Compound & Theory & Remark & Thermochemical threshold energy at 0 K [eV] \\
\hline
H-atom loss on electron ionization of gaseous InH$_2$Cl (products: InHCl⁺ + H + 2 e⁻) & PBE0-D3(BJ)//ωB97X-D3(BJ) & not checked against measurements & 10.20 \\